With r²SCAN, we obtain for ScGaAlN3 in I4mm (+1.6% uniaxial strain along [001], other dimensions held) a ⟨dNN⟩ of 2.047 Å, a minimum first-shell distance around Ga of 2.009 Å and a longest center-to-vertex distance in the Ga coordination polyhedron of 2.296 Å.
Calculations on Pd2Cu2InSn in I4mm, tetragonal (under biaxial strain of +1.6% in the (110) plane, other dimensions fixed) with vdW-DF3-opt2 yield a density of electronic states g(E) within roughly 0.2 eV on either side of the Fermi level of 0.404 states/eV per atom.
With GGA-PBEsol, we obtain for TiNb2C2 in Immm, orthorhombic a lowest q = 0 optical phonon frequency ν_opt (minus sign if imaginary) of 209.3 1/cm, an electron-phonon coupling strength λ of 0.385 and an electronic MFP λe (T = 300 K) of 6.326 nm.
Calculations on Cu2HgSiSe4 in I-42m with HSE yield a calculated energy gap of 1.01 eV.